## Y2O3 [Ia-3, no. 206], bixbyite-type, [100] tensile loading, all other stress components relaxed
PBEsol results
remark: the structure may change to another form before the highest stress; past the first instability in r2SCAN
true stress at 22.2% elongation: 38.8 GPa
true stress at 22.5% elongation: 38.4 GPa
true stress at 22.8% elongation: 37.8 GPa
true stress at 23.1% elongation: 37.5 GPa
true stress at 23.8% elongation: 36.5 GPa

## Pd2Al3 [P-3m1, no. 164], D513, tensile strain along [2-1-10], remaining stresses relaxed
RPBE results
true stress at 1% elongation: 1.59 GPa
true stress at 2.5% elongation: 3.85 GPa
true stress at 5% elongation: 7.30 GPa
true stress at 7.5% elongation: 10.3 GPa
true stress at 10% elongation: 12.9 GPa
true stress at 12.5% elongation: 14.9 GPa

## Mo [Im-3m], ordered alloy with W on 1 of 16 Mo sites, neutral Mo15W cell of symmetry Pm-3m, in tension along [100], other stresses relaxed
RPBE results
true stress at 1% elongation: 3.78 GPa
true stress at 2.5% elongation: 8.92 GPa
true stress at 5% elongation: 16.2 GPa
true stress at 7.5% elongation: 21.9 GPa
true stress at 10% elongation: 25.8 GPa
true stress at 11.2% elongation: 26.9 GPa

## RuSi [Pm-3m, no. 221], [100] tensile test at a constant confining pressure of 4 GPa, other stresses relaxed, stress and strain measured from the hydrostatically compressed state
RPBE results
remark: past the first instability in r2SCAN
true stress at 8.8% elongation: 26.3 GPa
true stress at 10% elongation: 26.6 GPa
true stress at 12.5% elongation: 25.8 GPa

## SiO2 [P4_2/mnm, no. 136], rutile-type structure, uniaxial tension along [110], other stresses relaxed
RPBE results
true stress at 1% elongation: 4.35 GPa
true stress at 2.5% elongation: 9.98 GPa

## TiAl [P4/mmm, no. 123], L1_0 structure, deformed only along the normal to (110), lattice in the plane held
RPBE results
remark: past the first instability in r2SCAN
true stress at 12% elongation: 14.3 GPa
true stress at 15% elongation: 16.0 GPa
true stress at 18% elongation: 17.2 GPa
true stress at 21% elongation: 17.8 GPa
true stress at 24% elongation: 18.1 GPa
true stress at 27% elongation: 18.1 GPa

## CdSe [F-43m], in tension along [100], other stresses relaxed
PBEsol results
remark: past the first instability in r2SCAN
true stress at 27.5% elongation: 11.7 GPa
true stress at 30% elongation: 12.9 GPa
true stress at 32.5% elongation: 14.0 GPa
true stress at 35% elongation: 15.0 GPa
true stress at 37.5% elongation: 15.9 GPa
true stress at 40% elongation: 16.6 GPa

## P [Cmce, no. 64], black-P-type (axes a < c < b), uniaxial tensile stress along [100]
r2SCAN+rVV10 results
true stress at 15% elongation: 14.8 GPa
true stress at 17.5% elongation: 16.7 GPa
true stress at 20% elongation: 18.4 GPa

## ZnS [F-43m, no. 216], tensile loading in the [100] direction, uniaxial stress state
r2SCAN results
remark: past the first instability in r2SCAN
true stress at 47.5% elongation: 31.9 GPa
true stress at 50% elongation: 32.2 GPa
true stress at 52.5% elongation: 32.1 GPa
true stress at 55% elongation: 31.8 GPa
true stress at 57.5% elongation: 31.0 GPa

## TaC [Fm-3m], in tension along [110], other stresses relaxed
PBEsol results
remark: past the first instability in r2SCAN
true stress at 40% elongation: 65.1 GPa
true stress at 42.5% elongation: 64.3 GPa